DFT results

* TiO<sub>2</sub>(101) (anatase, clean surface), Si atom (in C3H9Si; bonded to 3 C, and to O of the surface) of the adsorbed product of the step SiMe3(NMe2) → SiMe3* + NMe2*, adsorbate coverage of 0.86 per nm²: r²SCAN on r²SCAN+rVV10 geometries (remark: the product may have lower forms) ground-state Bader charge of Si 2.88 e, Si Bader charge (core-hole state, incl. hole charge) 2.16 e, Bader electrons gained by the adsorbate upon core-hole creation (overestimates the charge transfer) 0.26